Simulation summary

Within r²SCAN, As diffusion along the Σ5 (210)[001] symmetric tilt grain boundary in fcc Cu (remark: this method missed its lab check; may depend on the cell's width) is found to have an E_m(As_Cu–V_Cu) along [1-20] of 0.78 eV.